DFT results

We ran r²SCAN+rVV10 on NaLiZnS₂ (space group P3m1) and found that its G is 29 GPa and its Young's modulus E is 72.1 GPa.
When Ho4BS3 (space group R-3m) is calculated with DFT-LDA, the G is 51 GPa and the Young's modulus E is 133 GPa.
When Cd2Si2AsP3 (space group C2) is calculated with r²SCAN+rVV10, the G is 40 GPa and the Young's modulus E is 103 GPa.
When TlCuHfS₃ (space group Cmcm) is calculated with r2SCAN meta-GGA, the G is 28 GPa and the Young's modulus E is 71 GPa.
We ran r2SCAN meta-GGA on sulvanite-type Cu₃NbS₄ and found that its G is 28 GPa and its Young's modulus E is 68 GPa.
When La₂CF (space group R3̄m) is calculated with r2SCAN meta-GGA, the G is 43 GPa and the Young's modulus E is 109 GPa.
When Hf₃Ga₃C (space group Fd3̄m) is calculated with r2SCAN meta-GGA, the G is 72 GPa and the Young's modulus E is 185 GPa.
We ran r2SCAN meta-GGA on LaTi₂O₅ (space group Pmmn) and found that its G is 43 GPa and its Young's modulus E is 109 GPa.